First-principles data

1. Ag2AsS3 (space group Cm), Te substituting for S (next to 2 Ag and 2 As), 1 in 15: hybrid DFT (HSE06) (remark: doubtful: the cells may differ in a second way, such as a distortion that only some of them made, so their differences needn't come from the stated change) substitution energy E_sub 0.1 eV
2. cubic Mg2Si, Zr at the Mg position, 1 in 32: DFT (r2SCAN) substitution energy E_sub 0.5 eV
3. Co3PtAl4 (space group P4/mmm, tetragonal), Ge at the Al position, 1 in 16: BEEF-vdW (remark: doubtful: it includes the strain energy of another functional's geometry) substitution energy E_sub 1.4 eV
4. Sc4RhNi2Zn (space group R-3m, rhombohedral), Ru at the Rh position, 1 in 4: DFT (r2SCAN) substitution energy E_sub 0.7 eV
5. ZrIrP (space group Pnma, orthorhombic), Te at the P position, 1 in 8: DFT (r2SCAN) substitution energy E_sub 2.9 eV
6. Ruddlesden-Popper Ba2ZrO4, Sr at the Zr position, 1 in 5: MS-PBEl (remark: doubtful: it includes the strain energy of another functional's geometry) substitution energy E_sub 7.8 eV
7. Al5BN3As3 (space group P3m1, trigonal), O at the N position (site 1 of 3), 1 in 12: DFT-LDA (remark: doubtful: it includes the strain energy of another functional's geometry) substitution energy E_sub -1.0 eV
8. In3SbTe2 (space group P-3m1, trigonal), Se at the Te position, 1 in 8: PET-OMAD-S (machine-learned potential) substitution energy E_sub -0.2 eV